DFT results

We ran PET-MAD-S 1.6 (machine-learned potential) on a neutral vacancy on the zinc sublattice (site 3 of 5) in Ir1 Sr2 Zn7 [P4̄m2] (30-atom supercell, referenced to the pure elements) (remark: doubtful: it relaxed to a cell whose proportions differ from the given one's by over 8%) and found that its ΔEf is 0.77 eV.
When the (100) face of Cr1 N1 Ti1 [P4/nmm] (7.3 Å thick film) is calculated with LDA (remark: doubtful), the E_vac − EF is 3.60 eV.
When Zr substituting for Ta in Mg2TaN3 [C2/m] (1 in 6) is calculated with r2SCAN+D3(BJ)-ATM, the substitutional energy is 0.84 eV.
When a neutral molybdenum antisite on the vanadium site in Mo7 V2 [P3̄m1] (Mo-rich environment, 36 atoms per supercell) is calculated with PBEsol, the ΔEf is -0.07 eV.
When C2 N1 Ti6 [P4₂/mnm] is calculated with HSE06, the computed VBM–CBM gap is 0.00 eV.
When Ca1 O6 Sr1 Zr2 [I4̄2m] is calculated with MACE-MPA-0+D3(BJ) (machine-learned potential), the volume per atom is 13.8 Å³ per atom.
When carbon incorporated on the nitrogen sublattice in Cl8 N1 W2 [P1̄] (1 out of 4) is calculated with BEEF-vdW, the N(E) within ~0.4 eV of EF is 0.506 states/eV per atom.
We ran HSE06 on the (010) face of Nb1 Sb4 V1 [Cm] (5.4 Å thick film) and found that its computed VBM–CBM gap is 0.00 eV.
When Br4 Li2 Mn1 [Amm2] is calculated with HSEsol, the total spin magnetic moment of the cell is 20 μB and the maximum spin magnetic moment on a single atom is 4.657 μB.
When manganese incorporated on the hafnium sublattice in c-hafnium(IV) nitride (16.7% Mn substitution) is calculated with PBEsol+DMFT, the max. long-lived d moment (PM state) is 2.912 μB and the largest instantaneous d-shell magnetic moment is 3.172 μB.
We ran HISS on a slab model of the (112̄0) surface of Ag1 Hf1 Zn1 (about 9 Å thick, with magnesium in place of the outermost silver) and found that its computed VBM–CBM gap is 0.00 eV.
When Pt substituting for Rh in BiRhF6 [R-3] (1 in 4) is calculated with mBEEF, the total spin magnetic moment of the cell is 0.999 μB and the maximum spin magnetic moment on a single atom is 0.688 μB.